RPBE//rev-vdW-DF2 run on *CH3C(C)CH2 → *CH2C(C)CH2 + *H on Al3Ta(110) (Al-terminated) finished: activation barrier from the adsorbed reactant = 1.34 eV
ωB97X-D3(BJ) run on transition state for the oxidative addition reaction Rh(CH2CHCH2)(CO)2 + CH3CH2I → Rh(CH2CHCH2)(C2H5)I(CO)2 in the gas phase, via the spin-singlet route finished: C-I distance (breaking bond) = 2.56 Å, C-I Mayer bond order (breaking bond) = 0.60, Rh-C distance (forming bond) = 2.63 Å, Rh-C Mayer bond order (forming bond) = 0.33, Rh-I distance (forming bond) = 2.76 Å, Rh-I Mayer bond order (forming bond) = 0.56
HSE06 run on regular Si-O bond near the interface of SiO2 on the polar faces of 4H-SiC, 0.1 Å into the amorphous SiO2 from interface 1, the Si face, (0001), of 4H-SiC against SiO2, total charge 0, reaction: Si-O + H2 → Si-H + H-O (remark: one path at one site in one model; the reactants have a lower arrangement; not checked against measurements) finished: forward barrier = 1.25 eV, reaction energy (final less initial state) = 0.47 eV
r2SCAN+rVV10 run on rutile TiO2 supercell (8 formula units) with 1 S substituting for O, stress-free, space group Cm (remark: not checked against measurements) finished: mean bond length of Ti = 1.945 Å, shortest bond of Ti = 1.823 Å, effective coordination number of Ti = 5.2, largest displacement of Ti from its ideal site = 0.34 Å, largest displacement of O from its ideal site = 0.16 Å, largest displacement of S from its ideal site = 0.12 Å
ωB97M-V//ωB97X-D3(BJ) run on gaseous AlH(NEt2)⁺, cation of: (diethylamido)hydridoaluminium finished: ground-state spin multiplicity = 1
r2SCAN ΔSCF on r2SCAN+rVV10 geometries run on bare β-Ga2O3(010), C atom (in C5HF6O2; bonded to O and 2 C, and to O of the surface) of reacted hexafluoroacetylacetone (enol) (split into C5HF6O2 (on Ga and O) and H (on O)), coverage 0.73 per nm² (remark: its lab check passed, but had no case like this; the surface is metastable, as it has a lower form; other products may be lower) finished: core-level C 1s binding energy (from the vacuum level of the adsorbate-free surface, calibrated to one measured line) = 294.20 eV
HSE06 on r2SCAN geometries run on a-In–Ga–Zn–O with cation ratio In:Ga:Zn = 10:1:1, O atom (bonded to 3 In and 1 Ga; 2.75 Å from the defect) at an O vacancy holding two H (charge +2; as one H on metal and a hydroxyl; the missing O was bonded to 2 In, 1 Ga and 1 Zn; nearest metals In at 2.1 Å, Zn at 2.2 Å, In at 2.2 Å, Ga at 2.4 Å and Ga at 3.7 Å) (remark: such values missed their lab check; a learned potential made the glass; the sign means little, as η is near 1) finished: quadrupole coupling C_Q of ¹⁷O = -2.70 MHz
HSE06 on r2SCAN+rVV10 geometries run on monoclinic (P21/c) HfO2 with Zr on 50% of the cation sites, with the dopants filling adjacent cation planes in turn, normal to the polar phase's a axis, stress-free, Hf16Zr16O64 cell (remark: not checked against measurements) finished: energy relative to the polar Pca21 phase = -65.7 meV per formula unit